When Al6NiRh5 in No. 71 is calculated with v2-sregTM (remark: doubtful: the average over energy may be far from the value at the Fermi level itself, and can even change the other way), the density of states within about 0.4 eV of the Fermi energy is 0.397 states/eV per atom.
We ran HSE12s on a Na-on-Ag substitution in AgPd2Te4 in No. 227 (substitution level 1/8) and found that its density of states within about 0.4 eV of the Fermi energy is 0.479 states/eV per atom.
We ran optPBE-vdW on CCr3Ga in No. 63 and found that its density of states within about 0.4 eV of the Fermi energy is 1.042 states/eV per atom and its maximum spin magnetic moment on a single atom is 0.001 Bohr magnetons.
We ran DFT-PBEsol on Co2Cu3Hf3 in No. 157 and found that its density of states within about 0.4 eV of the Fermi energy is 0.768 states/eV per atom.
When a Pt-on-Co substitution in CoIrLa in No. 74 (25% Pt doping) is calculated with DFT-r2SCAN, the density of states within about 0.4 eV of the Fermi energy is 0.881 states/eV per atom.
When AlCo3 in No. 139 is calculated with DFT (LDA), the density of states within about 0.4 eV of the Fermi energy is 1.312 states/eV per atom, the spin polarisation in the vicinity of the Fermi level is -64.50 % and the maximum spin magnetic moment on a single atom is 1.549 Bohr magnetons.
We ran DFT-r2SCAN on a W-on-Mo substitution in FeIr6Mo in No. 123 (substitution level 1/4) (remark: not the ground state) and found that its density of states within about 0.4 eV of the Fermi energy is 0.673 states/eV per atom, its spin polarisation in the vicinity of the Fermi level is 15.22 %, its total spin magnetic moment of the cell is 16.23 Bohr magnetons and its maximum spin magnetic moment on a single atom is 3.395 Bohr magnetons.
When neutral antisite Ga on the Si sublattice in BaGa3Si in No. 107 (simulation box of 45 atoms) is calculated with DFT-PBEsol, the density of states within about 0.4 eV of the Fermi energy is 0.264 states/eV per atom.
When a Sb-on-Ge substitution (9-fold site) in Co2FeGe2 in No. 51 (25% Sb doping) is calculated with DFT-r2SCAN, the density of states within about 0.4 eV of the Fermi energy is 0.639 states/eV per atom, the spin polarisation in the vicinity of the Fermi level is -27.50 %, the total spin magnetic moment of the cell is 6.831 Bohr magnetons and the maximum spin magnetic moment on a single atom is 2.798 Bohr magnetons.
We ran DFT-PBEsol on a neutral Ni monovacancy in Ge2IrNiSi2 in No. 166 (simulation box of 24 atoms) and found that its density of states within about 0.4 eV of the Fermi energy is 0.315 states/eV per atom.
We ran DFT-PBEsol on a neutral Ge monovacancy (site 2 of 5) in Ge5Si4Sn in No. 160 (simulation box of 30 atoms) (remark: doubtful: it relaxed to a cell whose proportions differ from the given one's by over 8%) and found that its density of states within about 0.4 eV of the Fermi energy is 0.211 states/eV per atom.
When a neutral Cu monovacancy in Cu4Sc3Si4 in No. 12 (simulation box of 33 atoms) is calculated with DFT (LDA), the density of states within about 0.4 eV of the Fermi energy is 0.324 states/eV per atom.
When AgAu3Sn3 in No. 148 is calculated with r2SCAN+SOC, the density of states within about 0.4 eV of the Fermi energy is 0.339 states/eV per atom.
When Al3IrTa2 in No. 194 is calculated with DFT-PBEsol, the density of states within about 0.4 eV of the Fermi energy is 0.512 states/eV per atom, the arithmetic mean of the Voigt and Reuss shear moduli is 113.8 GPa, the E_VRH is 286.6 GPa, the C11 is 335.5 GPa, the C12 is 112.7 GPa and the C13 is 134.0 GPa.
We ran rVV10 on a P-on-S substitution (site 3 of 4) in MoS8Ta2W in No. 44 (substitution level 1/16) and found that its density of states within about 0.4 eV of the Fermi energy is 0.356 states/eV per atom.
We ran DFT-r2SCAN on N8Sc5Ti3 in No. 166 and found that its density of states within about 0.4 eV of the Fermi energy is 0.257 states/eV per atom.
We ran DFT-PBEsol on a Sn-on-In substitution in Ag2InSSe2 in No. 9 (substitution level 1/6) and found that its density of states within about 0.4 eV of the Fermi energy is 0.448 states/eV per atom.
We ran optB88-vdW on CuPd2Sn in No. 123 (remark: doubtful: the average over energy may be far from the value at the Fermi level itself, and can even change the other way) and found that its density of states within about 0.4 eV of the Fermi energy is 0.410 states/eV per atom.
We ran HSE12s on Cr5Ta in No. 65 and found that its density of states within about 0.4 eV of the Fermi energy is 0.426 states/eV per atom.
When a Hf-on-Nb substitution in Mo6NbTa in No. 123 (substitution level 1/4) is calculated with DFT-PBEsol, the density of states within about 0.4 eV of the Fermi energy is 0.551 states/eV per atom.
When GaInPd12W2 in No. 139 is calculated with DFT-r2SCAN, the density of states within about 0.4 eV of the Fermi energy is 0.618 states/eV per atom and the excess enthalpy over a mechanical mixture of P4/mmm WPd6In and P4/mmm WPd6Ga is 4.275 meV/atom.
We ran r2SCAN+D3(BJ) on Zr5TaC2N4 in P-6m2 and found that its density of states within about 0.4 eV of the Fermi energy is 0.237 states/eV per atom.
When AuSn3Te4 in No. 160 is calculated with DFT-PBEsol, the density of states within about 0.4 eV of the Fermi energy is 0.419 states/eV per atom.
When BaPdSi2Sn in No. 107 is calculated with TM, the density of states within about 0.4 eV of the Fermi energy is 0.350 states/eV per atom.
When an Al-on-In substitution (5-fold site) in GeIn3O6 in No. 36 (substitution level 1/12) is calculated with rMS-RPBEl, the density of states within about 0.4 eV of the Fermi energy is 0.108 states/eV per atom.
We ran DFT-r2SCAN on Cu3NiPd4 in No. 123 and found that its density of states within about 0.4 eV of the Fermi energy is 0.678 states/eV per atom, its spin polarisation in the vicinity of the Fermi level is -43.01 % and its maximum spin magnetic moment on a single atom is 1.126 Bohr magnetons.
We ran DFT-PBEsol on a Ga-on-Ge substitution in Ge2Pt3Si2 in No. 2 (substitution level 1/10) and found that its density of states within about 0.4 eV of the Fermi energy is 0.311 states/eV per atom.
When Nb3SeTe7W in No. 8 is calculated with rVV10, the density of states within about 0.4 eV of the Fermi energy is 0.657 states/eV per atom.
We ran DFT-r2SCAN on AsSc5Se5 in No. 12 and found that its density of states within about 0.4 eV of the Fermi energy is 0.335 states/eV per atom.
When a neutral Se monovacancy (site 1 of 2) in As2Sc6Se3Si in No. 12 (simulation box of 36 atoms) is calculated with DFT-HSE06, the density of states within about 0.4 eV of the Fermi energy is 0.284 states/eV per atom.
We ran DFT-PBEsol on CaCuO2 in No. 65 and found that its density of states within about 0.4 eV of the Fermi energy is 0.337 states/eV per atom.
When Ga2Mg4N in No. 141 is calculated with BEEF-vdW, the density of states within about 0.4 eV of the Fermi energy is 0.162 states/eV per atom.